First-principles data

Ti<sub>3</sub>Ga<sub>2</sub>N (P4<sub>1</sub>32, no. 213), (001) surface, 8.5 Å thick film | PBEsol | E<sub>vac</sub> − E<sub>F</sub>: 3.8 eV